DFT results

Task: estimate the r2SCAN meta-GGA result for cadmium mercury telluride (CdHg₅Te₆) (P3m1) (+1.6% uniaxial strain along [0001]).
Answer: lowest optical phonon frequency at Γ (imaginary shown as negative) 14.86 cm-1

Q: What does r²SCAN+D3(BJ) give for ordered AuBr₁.₅Cl₀.₅ (Pm)?
A: The lowest optical phonon frequency at Γ (imaginary shown as negative) is 16.76 cm-1.

Task: estimate the DFT (PBEsol) result for Hg7S5Te2 (R3m).
Answer: lowest optical phonon frequency at Γ (imaginary shown as negative) 11.70 cm-1

Q: What does DFT (PBEsol) give for indium gallium aluminum phosphide (In₃Ga₂Al₂P₇) (I4̄m2)?
A: The lowest optical phonon frequency at Γ (imaginary shown as negative) is 48.54 cm-1.

Task: estimate the HSE06 hybrid DFT result for magnesium indium tin arsenide (MgIn₂SnAs₄) (I4̄2m) (+1.5% biaxial strain in the (001) plane, other dimensions held).
Answer: lowest optical phonon frequency at Γ (imaginary shown as negative) 65.45 cm-1

Q: What does r2SCAN meta-GGA give for LiZn2ScSe4 (I-42m) (at 0.5 GPa)?
A: The lowest optical phonon frequency at Γ (imaginary shown as negative) is 69.69 cm-1, the average ε∞ is 5.686, the static refractive index n(0) averaged over directions is 2.385 and the birefringence Δn (ne − no) is 0.065.

Task: estimate the DFT (PBEsol) result for zinc metavanadate (C2) (remark: doubtful: this method may have relaxed the cell to another structure than the given one).
Answer: lowest optical phonon frequency at Γ (imaginary shown as negative) 46.07 cm-1 and average ε∞ 4.709

Q: What does DFT (PBEsol) give for lanthanum gallium aluminum antimonide (LaGa₂AlSb₄) (C2/m)?
A: The lowest optical phonon frequency at Γ (imaginary shown as negative) is -35.42 cm-1.

Task: estimate the r2SCAN meta-GGA result for Cd2MgS2Te (Imm2).
Answer: lowest optical phonon frequency at Γ (imaginary shown as negative) 52.69 cm-1

Task: estimate the r2SCAN meta-GGA result for ordered Mg₀.₄Cd₀.₂Zn₀.₄Se (R3m).
Answer: lowest optical phonon frequency at Γ (imaginary shown as negative) 27.22 cm-1

Q: What does DFT (PBEsol) give for scandium nickel zinc silicide (Sc₂NiZnSi₂) (Pmm2) (remark: doubtful: it relaxed to a cell whose proportions differ from the given one's by over 8%)?
A: The lowest optical phonon frequency at Γ (imaginary shown as negative) is 115.3 cm-1.

Task: estimate the HSE06 hybrid DFT result for the Ag-Sn compound AgSn₂ (I4/mcm).
Answer: lowest optical phonon frequency at Γ (imaginary shown as negative) 34.49 cm-1

Q: What does HSE06 hybrid DFT give for rubidium lanthanum thallium iodide (RbLaTl₂I₆) (R3)?
A: The lowest optical phonon frequency at Γ (imaginary shown as negative) is 22.01 cm-1.

Q: What does HSE06 hybrid DFT give for strontium silver copper sulfide (Sr₂AgCuS₄) (C2/m)?
A: The lowest optical phonon frequency at Γ (imaginary shown as negative) is 27.16 cm-1.

Task: estimate the DFT (PBEsol) result for the Ta-W-Mo compound Ta₂W₄Mo (R3̄m) (-0.8% uniaxial strain along [0001]).
Answer: lowest optical phonon frequency at Γ (imaginary shown as negative) 134.9 cm-1

Q: What does PBEsol+D3(BJ) give for BSF (Amm2)?
A: The lowest optical phonon frequency at Γ (imaginary shown as negative) is 90.67 cm-1.